DFT results

crystal & space group & case & functional & result & lab value \\
\hline
HfNbInC & #186 & (10-11) facet & DFT (r2SCAN) & γ$_{surf}$ 2.02 J m-2 & - \\
Hg₃AsBr₃ & P-3m1, trigonal & - & hybrid DFT (HSE06) & theoretical bandgap 1.51 eV & - \\
Zr5Sn3O & P63/mcm & - & DFT (PBEsol) & net magnetization 0.00 μB/atom & - \\
CeZrF7 & P21 & - & r²SCAN+rVV10 & volumetric mass density 4.04 g/cc; formation energy with respect to competing phases 63 meV/atom; atomisation energy per atom 6.02 eV per atom & - \\
Sr3Sc4O9 & R3 & (02-27) surface & DFT (r2SCAN) & γ$_{surf}$ 1.19 J m-2 & - \\
BaMg$_2$O$_3$ & #36 & - & DFT (r2SCAN) & heat of formation -2.81 eV per atom & - \\
Sr2Te3 & P-1 & - & r²SCAN+rVV10 & mean atomic volume 37.2 Å3/atom & - \\
rutile iridium(IV) oxide & - & - & DFT (r2SCAN) & theoretical bandgap 0.00 eV & band gap 0 eV (rutile, metallic, no gap) \\
Cu2ZrSn & Fm-3m & - & DFT (r2SCAN) & shear modulus G 28 GPa; E-modulus 79 GPa & - \\
Zr$_4$Co$_4$Si$_7$ & #139 & (321) facet, no spin & DFT (r2SCAN) & γ$_{surf}$ 2.28 J m-2 & - \\
Ga$_2$AlN$_3$ & #44 & - & DFT (r2SCAN) & K$_0$ 201 GPa & - \\
RbBS2 & R-3c & - & r²SCAN+rVV10 & K$_0$ 19 GPa & - \\
P$_4$Se$_5$ & #33 & (102) facet & r²SCAN+D4 & γ$_{surf}$ 0.17 J m-2 & - \\
MgB2O4 & I-4 & - & DFT (r2SCAN) & mean atomic volume 8.3 Å3/atom & - \\
CsLi$_2$Sb & #225 & - & derived from AFQMC on cohesion (with the RPA's size correction) & correlation part of the cohesive energy 1.23 eV per atom & - \\
Bi$_2$Sn$_3$Se$_6$ & #166 & - & hybrid DFT (HSE06) & theoretical minimum vertical gap between the valence and conduction bands 0.38 eV; theoretical E$_{gap}$ with SO coupling 0.00 eV & - \\